DFT results

Compound	Case	Theory	Remark	Log10 of the reaction probability per collision from the gas (300 °C, if the layer doesn't block it)
the reaction HCHO* → CH2* + O* on Ru(0001) precovered with 5.9 C2H5 per nm²	1.02 nm² cell	harmonic transition-state theory on rev-vdW-DF2	this method missed its lab check on clean surfaces' barriers; any barrier to entering the layer is left out	-5.2